First-principles data

r²SCAN run on V4Al in Fmmm, on the lattice of Nb4Al finished: electronic DOS in a window of about ±0.2 eV centered on the Fermi energy = 1.595 states/eV per atom
GGA-PBEsol run on ordered Tl₂Cd₀.₅Hg₀.₅SiS₄ in P4̄2m, no. 111 finished: conduction-band effective mass = 0.41 m_0
GGA-PBEsol run on Au2HgSiSeTe3 in P1 finished: a-axis length = 7.029 angstrom, b-axis lattice constant = 7.164 angstrom, unit-cell edge length c = 9.290 angstrom, density = 7.848 g/cm3, mean nearest-neighbour (NN) spacing = 2.540 angstrom
HSE06 run on Mo5Ru3Ni2 in Cm, at 2.5 GPa finished: calculated band-gap energy = 0.00 eV
GGA-PBEsol run on CuFe2CoNi in P4mm finished: atomic volume = 10.9 Å^3/atom
r²SCAN run on Ir₂TiVY in I4̄m2, no. 119 finished: calculated band-gap energy = 0.00 eV
r²SCAN+rVV10 run on S₂Se₄Ta₂V in P3m1, no. 156 (remark: doubtful: the cells may be in different spin or electronic states, so their differences needn't come from the stated change) finished: a-axis length = 3.381 angstrom, unit-cell edge length c = 19.53 angstrom, density = 6.811 g/cm3, mean nearest-neighbour (NN) spacing = 2.527 angstrom
r²SCAN run on AgCl₃Na₂ in P3̄m1, no. 164 finished: arithmetic mean of the Voigt and Reuss shear moduli = 13.42 GPa, Hill-averaged Young's modulus = 35.62 GPa, elastic stiffness c11 = 52.74 GPa, elastic stiffness c12 = 23.96 GPa, elastic stiffness c13 = 27.00 GPa
WC run on Y3PtZn2 in P-3m1 finished: electronic DOS in a window of about ±0.2 eV centered on the Fermi energy = 0.598 states/eV per atom
TPSS run on AlAs₄BIn₂ in Amm2, no. 38 finished: formation energy from the elements = -0.02 eV/atom
GGA-PBEsol run on ordered Ir₂Si₀.₅Ge₀.₅ in Pmn2₁, no. 31 finished: atomic volume = 13.7 Å^3/atom
MS-PBEl run on C12H8Br2AuN4 in P-1, at 5 GPa (remark: doubtful: the average over energy may be far from the value at the Fermi level itself, and can even change the other way) finished: electronic DOS in a window of about ±0.4 eV centered on the Fermi energy = 0.104 states/eV per atom
vdW-DF-C09 run on HfMnMo₂ in F4̄3m, no. 216 finished: atomic volume = 15.2 Å^3/atom
HSE06+D3 run on GaSCl in P3m1 finished: atomic volume = 24.1 Å^3/atom
r²SCAN run on B4P3Bi in I-42m finished: conduction-band effective mass = 0.22 m_0
LDA run on ordered Cd₀.₅Hg₀.₅S₀.₅Te₀.₅ in P3m1, no. 156, +0.5% (112̄0) biaxial strain (remark: without LO-TO splitting) finished: highest phonon wavenumber at q = 0 (without LO–TO splitting) = 251 1/cm